compound & case & method & remark & result \\
\hline
bare TiN(100) surface & surface Ti atom (bonded to 5 N, and to Cl of the adsorbate; 0.1 Å below the adsorbate-free surface's top heavy atom; one of 3 alike) beside reacted SiMeCl3 (split into CH3Cl2Si (on Ti) and Cl (on Ti)), surface concentration Γ = 0.86 nm⁻² & r²SCAN on r²SCAN+rVV10 geometries & other products may be lower & ground-state partial charge on Ti from Bader analysis 1.87 e; Bader charge of Ti with the core hole (hole charge included) 1.49 e; peak-to-peak variation of the initial-state titanium 2p3/2 shift among like atoms 0.30 eV \\
hydroxylated anatase TiO2(001), with 4.7 terminal OH per nm² & surface Ti atom (bonded to 5 O, and to N of the adsorbate; 1.6 Å below the adsorbate-free surface's top heavy atom; one of 2 alike) beside intact adsorbed N2H4, coverage 0.78 per nm² & r²SCAN on r²SCAN+rVV10 geometries & the real surface's full reconstruction is left out & ground-state partial charge on Ti from Bader analysis 2.30 e; Bader charge of Ti with the core hole (hole charge included) 2.09 e \\